| Compound | Space group | Method | Magnetic moment per atom [μ_B/atom] |
|---|---|---|---|
| Co5 Fe1 Ga2 | I4/mmm | DFT-PBEsol | 1.13 |
| Fe3 La1 O4 | Pm3̄n | DFT-HSE06 | 1.39 |